Calculated properties

| Crystal | System | Functional | Remark | Mean anion shift relative to the cation sublattice [Å] | Effective charge of an anion over its travel [e] |
|---|---|---|---|---|---|
| Hf0.5Zr0.5O2 in the polar orthorhombic Pca2_1 structure with Y replacing 6.25% and Ti replacing 3.12% of the cations, charge-balanced by vacancies on 1.56% of the O sites | cell relaxed to zero stress, single Zr15Hf14Y2TiO63 SQS, all units switched together through Pbcm, oxygen penetrating the cation planes | r2SCAN+rVV10 | - | 0.715 | -2.03 |
| scandium-doped Hf0.5Zr0.5O2 in the polar Pca2_1 phase, Sc on 6.25% of cation sites with compensating V_O on 1.56% of O sites | biaxially strained (-1%) (001) film, single Hf15Zr15Sc2O63 SQS, coherent polarization reversal through the tetragonal structure | r2SCAN+rVV10 | - | 0.556 | -2.00 |
| gadolinium-doped Hf0.5Zr0.5O2 in the polar Pca2_1 phase, Gd on 6.25% of cation sites with compensating V_O on 1.56% of O sites | zero stress, single Hf15Zr15Gd2O63 SQS, homogeneous polarization switching via the tetragonal phase | r2SCAN+rVV10 | the tetragonal structure is distorted | 0.535 | -1.96 |
| Lu,Nb-codoped polar orthorhombic ZrO2 (Pca2₁) with 12.5% Lu and 12.5% Nb on the cation sites | zero stress, single Zr24Lu4Nb4O64 SQS, homogeneous polarization switching via the tetragonal phase | r2SCAN+rVV10 | - | 0.571 | -1.98 |
| magnesium-doped HfO2 in the polar Pca2_1 phase, Mg on 3.12% of cation sites with compensating V_O on 1.56% of O sites | biaxially strained (0%) (001) film, single Hf31MgO63 SQS, coherent polarization reversal through the tetragonal structure | r2SCAN+rVV10 | the tetragonal structure is distorted | 0.541 | -1.95 |
| lead-doped Hf0.5Zr0.5O2 in the polar Pca2_1 phase, Pb on 6.25% of cation sites with compensating V_O on 3.12% of O sites | fully relaxed at zero stress, one Hf15Zr15Pb2O62 special quasirandom structure, uniform switching path that exchanges the polar and spacer layers | r2SCAN+rVV10 | - | 0.503 | -1.96 |
| La,Ta-codoped polar orthorhombic HfO2 (Pca2₁) with 3.12% La and 3.12% Ta on the cation sites | zero stress, single Hf30LaTaO64 SQS, homogeneous polarization switching via the tetragonal phase | r2SCAN+rVV10 | - | 0.570 | -1.95 |
| polar orthorhombic Hf0.5Zr0.5O2 (space group 29) with a cation-site Ge fraction of 6.25% | biaxially strained (0%) (111) film, single Hf15Zr15Ge2O64 SQS, coherent polarization reversal through the tetragonal structure | r2SCAN+rVV10 | - | 0.483 | -1.93 |
| Sc-doped polar orthorhombic (Pca2_1) HfO2 with Sc on 6.25% of cation sites, compensating vacancies on 1.56% and uncompensated vacancies on 3.12% of the O sites | zero stress, single Hf30Sc2O61 SQS, homogeneous polarization switching via the tetragonal phase | r2SCAN+rVV10 | - | 0.556 | -1.94 |
| polar orthorhombic (Pca21) ZrO2 with La on 12.5% of the cation sites and compensating vacancies on 3.12% of the O sites, with the dopants filling adjacent cation planes in turn, normal to the polar phase's b axis | stress-free, Zr28La4O62 cell, uniform polarization reversal with the polar and spacer layers swapping roles | r2SCAN+rVV10 | - | 0.434 | -1.98 |
| Al,Nb-codoped polar orthorhombic Hf0.5Zr0.5O2 (Pca2₁) with 12.5% Al and 12.5% Nb on the cation sites | fully relaxed at zero stress, one Hf12Zr12Al4Nb4O64 special quasirandom structure, uniform switching path that exchanges the polar and spacer layers | r2SCAN+rVV10 | - | 0.401 | -1.94 |
| erbium-doped Hf0.5Zr0.5O2 in the polar Pca2_1 phase, Er on 6.25% of cation sites with compensating V_O on 1.56% of O sites | cell relaxed to zero stress, single Hf15Zr15Er2O63 SQS, all units switched together through Pbcm, oxygen penetrating the cation planes | r2SCAN+rVV10 | - | 0.706 | -2.02 |
| ZrO2 in the polar orthorhombic Pca2_1 structure with Gd replacing 6.25% and Ti replacing 3.12% of the cations, charge-balanced by vacancies on 1.56% of the O sites | cell relaxed to zero stress, single Zr29Gd2TiO63 SQS, all units switched together through Pbcm, oxygen penetrating the cation planes | r2SCAN+rVV10 | - | 0.723 | -2.02 |
| wurtzite AlN with Si on 12.5% of the cation sites and compensating vacancies on 4.17% of the cation sites | stress-free, one quasi-random Al40Si6N48 cell, uniform polarization reversal through the layered hexagonal structure | r2SCAN+rVV10 | - | 1.170 | -2.98 |
| polar orthorhombic (Pca21) HfO2 with Ba on 3.12% of the cation sites and compensating vacancies on 1.56% of the O sites | (001) film at 0% biaxial strain, one quasi-random Hf31BaO63 cell, uniform polarization reversal with oxygen crossing the cation planes, through Pbcm | r2SCAN+rVV10 | - | 0.670 | -2.05 |
| wurtzite GaN doped with 25% Yb on the cation sites | unstressed, one Ga36Yb12N48 SQS, uniform polarity inversion across the flat-layer hexagonal state | r2SCAN+rVV10 | - | 1.205 | -3.01 |
| ZrO2:Sn (polar orthorhombic, Pca2_1) with Sn on 6.25% of cation sites and 1.56% of O sites vacant, the vacancies uncompensated | zero stress, single Zr30Sn2O63 SQS, homogeneous polarization switching via the tetragonal phase | r2SCAN+rVV10 | - | 0.514 | -2.00 |
| Mg-Ta co-doped wurtzite AlN with 25% Mg and 12.5% Ta on the cation sites | biaxially strained (+1%) (0001) film, single Al30Mg12Ta6N48 SQS, coherent polarization reversal through the layered hexagonal phase | r2SCAN+rVV10 | - | 1.090 | -3.05 |
| polar orthorhombic ZrO2 (space group 29) with a cation-site Sn fraction of 25% | cell relaxed to zero stress, single Zr24Sn8O64 SQS, all units switched together through Pbcm, oxygen penetrating the cation planes | r2SCAN+rVV10 | - | 0.838 | -2.05 |
| wurtzite Al0.75Sc0.25N doped with 16.7% In on the cation sites | unstressed, one Al28Sc12In8N48 SQS, uniform polarity inversion across the flat-layer hexagonal state | r2SCAN+rVV10 | - | 1.164 | -2.99 |
| polar orthorhombic (Pca21) Hf0.5Zr0.5O2 with Ga on 6.25% of the cation sites and compensating vacancies on 1.56% of the O sites | stress-free, one quasi-random Hf15Zr15Ga2O63 cell, uniform polarization reversal with oxygen crossing the cation planes, through Pbcm | r2SCAN+rVV10 | - | 0.747 | -2.02 |
| Sc-doped polar orthorhombic (Pca2_1) Hf0.5Zr0.5O2 with Sc on 6.25% of cation sites, compensating vacancies on 1.56% and uncompensated vacancies on 1.56% of the O sites | cell relaxed to zero stress, single Hf15Zr15Sc2O62 SQS, all units switched together through Pbcm, oxygen penetrating the cation planes | r2SCAN+rVV10 | - | 0.710 | -2.02 |
| Y,Nb-codoped polar orthorhombic ZrO2 (Pca2₁) with 6.25% Y and 6.25% Nb on the cation sites | fully relaxed at zero stress, one Zr28Y2Nb2O64 special quasirandom structure, uniform switching path that exchanges the polar and spacer layers | r2SCAN+rVV10 | - | 0.572 | -1.98 |
| polar orthorhombic (Pca21) HfO2 with Ti on 25% of the cation sites | stress-free, one quasi-random Hf24Ti8O64 cell, uniform polarization reversal with oxygen crossing the cation planes, through Pbcm | r2SCAN+rVV10 | - | 0.700 | -2.03 |
| polar o-phase ZrO2 with Ge on 6.25% of cation sites, the dopants occupying neighbouring cation planes one after another, perpendicular to the Pca2_1 c axis | Zr30Ge2O64 cell at zero stress, coherent polarization reversal along the Pbcm pathway, O ions moving across the cation planes | r2SCAN+rVV10 | - | 0.813 | -2.03 |
| wurtzite AlN with Hf on 4.17% of the cation sites and C on 4.17% of the anion sites | stress-free, one quasi-random Al46Hf2C2N46 cell, uniform polarization reversal through the layered hexagonal structure | r2SCAN+rVV10 | - | 1.139 | -3.01 |
| polar orthorhombic (Pca21) ZrO2 with Ti on 18.8% of the cation sites | stress-free, one quasi-random Zr26Ti6O64 cell, uniform polarization reversal with the polar and spacer layers swapping roles | r2SCAN+rVV10 | - | 0.474 | -1.96 |
| aluminum-doped HfO2 in the polar Pca2_1 phase, Al on 6.25% of cation sites with compensating V_O on 1.56% of O sites | (001) film, -1% biaxial strain, Hf30Al2O63 SQS cell, homogeneous polarization switching via Pbcm with O crossing the cation planes | r2SCAN+rVV10 | - | 0.730 | -2.00 |
| Lu,Nb-codoped polar orthorhombic HfO2 (Pca2₁) with 6.25% Lu and 6.25% Nb on the cation sites | cell relaxed to zero stress, single Hf28Lu2Nb2O64 SQS, all units switched together through Pbcm, oxygen penetrating the cation planes | r2SCAN+rVV10 | - | 0.690 | -2.03 |
| orthorhombic Pca2₁ HfO2 | (101) thin film, -3% biaxial misfit strain, collective polarization reversal passing through the tetragonal structure | r2SCAN+rVV10 | the tetragonal structure is no minimum here, so the path may pass by others | 0.606 | -1.97 |
| In,Nb-codoped polar orthorhombic ZrO2 (Pca2₁) with 12.5% In and 12.5% Nb on the cation sites | cell relaxed to zero stress, single Zr24In4Nb4O64 SQS, all units switched together through Pbcm, oxygen penetrating the cation planes | r2SCAN+rVV10 | - | 0.703 | -2.02 |
| polar orthorhombic HfO2 (space group 29) with a cation-site Zr fraction of 50% | cell relaxed to zero stress, single Hf16Zr16O64 SQS, all units switched together through Pbcm, oxygen penetrating the cation planes | r2SCAN+rVV10 | - | 0.692 | -2.03 |